Calculated properties

| compound | space group | case | method | remark | substitution energy [eV] |
|---|---|---|---|---|---|
| As4 Ga3 In1 | Pm, monoclinic | Al replacing Ga (site 1 of 3), 1/12 substitution | PET-OMAD-S (machine-learned potential) | - | -0.24 |
| Al1 La1 Ni1 | P2₁/c, monoclinic | Cd replacing Al, 1/8 substitution | DFT-LDA | doubtful: it includes the strain energy of another functional's geometry | 0.75 |
| Pd2NiAg3Sn2 | Pm | Au substituting for Pd (site 2 of 2), 1 in 8 | hybrid DFT (HSE06) | - | 0.71 |
| Ge4 La1 Ni6 | P6̄m2, hexagonal | In replacing Ge (9-fold site), 1/12 substitution | DFT (r2SCAN) | - | 1.01 |
| Cs2 H2 Pd1 | I4/mmm, tetragonal | Sr replacing Cs, 1/10 substitution | hybrid DFT (HSE06) | - | -0.14 |
| Nb5WC3N3 | P3m1 | O substituting for N (site 2 of 3), 1 in 12 | hybrid DFT (HSE06) | - | -0.78 |
| Ag3 Ca2 Sc1 | P4/mmm, tetragonal | Cd replacing Ag (14-fold site), 1/12 substitution | hybrid DFT (HSE06) | - | 0.01 |
| At2 Hg1 | P4₂/nmc, tetragonal | Li replacing Hg, 1/8 substitution | r2SCAN+D3(BJ) | - | -1.05 |
| Ta2Co | I4/mcm | Na substituting for Ta, 1 in 16 | SevenNet-0 (machine-learned potential) | - | 3.21 |
| Si3 W5 | C2/c, monoclinic | Zr replacing W (15-fold site), 1/20 substitution | r2SCAN+SOC | doubtful: it includes the strain energy of another functional's geometry | -1.25 |
| Ga2 S1 Te1 | - | Cd replacing Ga (next to 1 Ga and 3 Te) in a sheet, 1/18 substitution | DFT (r2SCAN) | - | 0.93 |
| Ag1 Au1 Sn4 | C2/m, monoclinic | As replacing Sn, 1/16 substitution | MS-PBEl | doubtful: it includes the strain energy of another functional's geometry | 0.54 |
| La2Sn2O7 | Fd-3m | Ca substituting for La, 1 in 8 | MACE-MPA-0 (machine-learned potential) | - | 2.15 |
| MAX-phase Ti₂AlN | - | Nb replacing Ti, 1/16 substitution | DFT (PBEsol) | - | 0.82 |
| PtPdTe3S | - | Au substituting for Pt in a sheet, 1 in 4 | hybrid DFT (HSE06) | doubtful: it includes the strain energy of another functional's geometry | 1.77 |
| Bi1 La1 Ni1 | P6₃/mmc, hexagonal | In replacing Bi, 1/12 substitution | PET-OMat-S (machine-learned potential) | - | 0.77 |
| Pd1 Zn7 | Fm3̄m, cubic | Co replacing Pd, 1/4 substitution | optB88-vdW | doubtful: it includes the strain energy of another functional's geometry | 0.91 |
| C1 Ni6 Zn2 | Fm3̄m, cubic | Ag replacing Zn, 1/8 substitution | DFT-LDA | doubtful: it includes the strain energy of another functional's geometry | 1.61 |
| Pd4 Sc2 Y1 Zn1 | R3̄m, rhombohedral | La replacing Y, 1/4 substitution | rev-vdW-DF2 | doubtful: it includes the strain energy of another functional's geometry | 0.61 |
| Hf1 Ir2 Zn1 | Fm3̄m, cubic | Li replacing Zn, 1/8 substitution | SOGGA | - | 0.31 |
| In1 Te1 | I4/mcm, tetragonal | Sc replacing In (4-fold site), 1/16 substitution | PET-OMat-S (machine-learned potential) | - | -1.66 |
| S4 Se3 Zn7 | R3m, rhombohedral | Te replacing Se (site 1 of 3), 1/9 substitution | r2SCAN+rVV10 | - | 0.94 |
| C5 Si3 Ta1 Ti1 | P3m1, trigonal | N replacing C (site 2 of 5), 1/20 substitution | DFT (r2SCAN) | - | -1.37 |
| NiAs-type ScTe | - | Sn replacing Sc, 1/24 substitution | DFT (r2SCAN) | - | 3.13 |